DFT results

1. a-InGaO (In:Ga = 2:1), O atom (bonded to 3 In; 3.79 Å from the defect) at interstitial H (charge -1; as H on metal; nearest metals Ga at 1.7 Å, In at 1.9 Å, In at 2.9 Å, In at 3.2 Å and Ga at 3.6 Å): LAK on r2SCAN geometries (remark: such values missed their lab check; a learned potential made the glass; usually not the lowest form at this charge) ¹⁷O quadrupole coupling C_Q (eQV_zz/h) 5.28 MHz
2. one bismuth atom on free-standing monolayer 1H-MoSe₂ with oxygen in place of one selenium of the upper face: r2SCAN+rVV10 (remark: this method missed its lab check) E_sheet + E_free atom − E_sheet+atom at the most stable site 0.51 eV, ΔETS for atom permeation, referenced to the gas-phase atom 4.87 eV, formation energy at the most stable site, referenced to bulk Bi 2.04 eV, ΔETS for passing through the sheet (ref. bulk Bi) 7.42 eV, most favourable site energy, adatom on the perfect sheet taken as zero -0.18 eV, energy difference between the penetration transition state and an adatom on the pristine sheet, positive if the transition state is higher 5.20 eV
3. gas-phase dissociative electron attachment e⁻ + LaCl2(NEt2) → LaCl2 + NEt2⁻: ωB97M-V//ωB97X-D3(BJ) (remark: not checked against measurements) thermodynamic threshold (T = 0 K) 3.13 eV
4. bare (1̄11) surface of monoclinic ZrO₂, intact adsorbed ZnEt2, adsorbed at a surface density of 0.75 × 10¹⁴ per cm²: r2SCAN on r2SCAN+rVV10 geometries change in vacuum level on adsorption (after minus before) -0.21 eV
5. AlN(10-10), with one NH2 on each top Al and one H on each top N, band of the Al-N stretch of NH2 bonded to Al (4 modes per cell) at the reacting site after the step N-H* + N-Hf(NH2)3* → (N)2Hf(NH2)2* + NH3 (earlier: HfCl4 binds at N-H and loses Cl as HCl, then NH3 replaces the grafted group's Cl with NH2, releasing HCl (three times)), 0.9 nm² cell: GGA-PBEsol (remark: not checked against measurements; the product may have lower forms; rough, from few k-points) absolute IR intensity A per cell (E ∥ surface, both directions summed) 470 km/mol
6. Si nitride Si-N scission by HF (Si(OH)₃-NHSiH₃ cluster, aqueous phase), 6 additional explicit H₂O, etchant at 1 mol L⁻¹, associative reaction path: B3LYP-D4/C-PCM (remark: this method missed its lab check; ωB97M-V's Si-N barriers are far below those from measured etch rates) free-energy increase ΔG at 25 °C between the two states identified by ωB97M-V as setting the barrier 52.2 kJ mol⁻¹
7. tetragonal SrTiO3 (I4/mcm), Na on Sr's site next to Sc on Ti's site, charge -1, spin 1/2, about C1 symmetry, nucleus: Sr with 12 O at 2.63 to 2.88 Å, 2.87 Å from the atom with the most spin: HSE (remark: this charge is never the stable one; some of the distortion may be the host's own; the isotropic part lacks core polarization) isotropic ⁸⁷Sr hyperfine coupling constant 3.04 MHz, axial hyperfine constant b(⁸⁷Sr) (with A∥ = a + 2b) -0.19 MHz
8. dissociation of adsorbed RhCl(CO)₂ into adsorbed Rh(CO)₂ and adsorbed Cl on the Si-terminated (011) surface of MnP-type RhSi (b < a < c setting) precovered with 12.6 H per nm², surface cell area 1.58 nm²: RPBE//rev-vdW-DF2 (remark: the layer rearranges into a higher form than its reference, and a lower one may exist; it may split as it lands) forward barrier Ea,fwd, referenced to the adsorbed reactant 0.71 eV